Calculated properties

| Compound | Space group | System | Theory | Remark | Ionization potential [eV] |
|---|---|---|---|---|---|
| MgZn2O3 | P-3m1 | (11-20) surface, 9.0 Å film | DFT (LDA) | - | 5.4 |
| BaAlSnH | - | slab cut parallel to the (11-20) plane, film thickness ~11 Å, plane indexed on the ordered lattice, I replacing the outermost H atoms | HISS | - | 4.6 |
| HgZn3STe3(010) surface | Amm2, orthorhombic | t_film = 8.5 Å | r²SCAN+rVV10 | - | 5.4 |
| Cd2STe(11-20) surface | R3m, rhombohedral | t_film = 6.5 Å | DFT (PBEsol) | - | 5.5 |
| RbGaP(010) surface | C2/m, monoclinic | t_film = 5.9 Å | rMS-RPBEl | - | 2.4 |
| Sn4PtS8Se2 | Cm | sheet, 2 layers | rVV10 | doubtful: the reference from which the result counts may be unsound | 6.3 |
| SnPtO4 | - | neutral vacant O site (Va_O) (next to 1 Pt and 2 Sn) in a sheet, supercell of 36 atoms | DFT (PBEsol) | doubtful | 7.0 |
| Li2BaSrSb2 | P-3m1 | (11-20) surface, 4.8 Å film | DFT (LDA) | - | 3.4 |
| RuBiSb(010) surface | P21/c, monoclinic | t_film = 6.8 Å | HSE12s | - | 4.8 |
| lanthanum(III) oxide (La2O3) | R-3c, rhombohedral | (0001) surface, t_film = 5.1 Å | MGGAC | - | 3.6 |
| KZnSb(11-20) surface | P-6m2, hexagonal | t_film = 11.2 Å | hybrid DFT (HSE06) | - | 4.0 |
| antifluorite Rb2O | Fm-3m | (110) surface, 14.2 Å film | HISS | - | 3.0 |
| ScGeBiTe4 | R3m, rhombohedral | 2D sheet, 1-layer slab | SCAN | doubtful | 6.0 |
| SiP2 | - | sheet | HISS | - | 6.6 |
| CaAg2SnS4(100) surface | I-42m, tetragonal | t_film = 6.1 Å | DFT (r2SCAN) | - | 5.5 |
| WMoS2Se2 | Pmc21, orthorhombic | 2D sheet, 2L | r²SCAN+D3(BJ) | - | 5.4 |
| wolframite-type scandium niobate(010) surface | P2/c, monoclinic | t_film = 5.7 Å | DFT (LDA) | - | 8.0 |
| RbAlSbH(11-20) surface | R3m, rhombohedral | t_film = 17.5 Å | TASK | - | 3.7 |
| MgCu2In2S5(010) surface | Cm, monoclinic | t_film = 3.9 Å | DFT (r2SCAN) | - | 5.3 |
| InAl2Sb3(010) surface | Cc, monoclinic | t_film = 20.0 Å | DFT (PBEsol) | - | 4.7 |
| ZnMoF6 | - | 2D sheet | DFT (r2SCAN) | - | 6.6 |
| ScSeS(100) surface | P-1, triclinic | t_film = 3.7 Å | AM05 | - | 5.0 |
| In2TeS | R3m | sheet, 1 layer | r²SCAN+SOC | doubtful | 5.6 |
| YbBr2 | Pnnm | (010) surface, 10.1 Å film | SCAN+rVV10 | 4f levels left out | 7.7 |